We ran HSE06 on defect complex of an oxygen vacancy and an added nitrogen atom near the a-HfO2/a-InGaZn4O7 heterointerface (at a depth of 2.7 Å in amorphous InGaZn4O7 from interface 1) (remark: one site in one model; a metastable level; the glass itself may hold the carrier; the defect moves or rebonds away from this site; includes a wider rearrangement of the stack; an unsure charge correction; its depth differs with its charge; this method missed its lab check) and found that its +4/+3 CTL referenced to the VBM of amorphous InGaZn4O7 is 2.35 eV. When N on O's site near the interface of amorphous Al2O3 on amorphous InGaZn4O7 (0.3 Å into the amorphous Al2O3 from interface 1, at a site bonded to 1 Al + 1 Ga + 2 Zn) is calculated with HISS (remark: one site in one model; not converged with the cell's size; the same calculation in HSE06 missed its lab check), the +1/-1 CTL referenced to the VBM of amorphous InGaZn4O7 is 1.67 eV.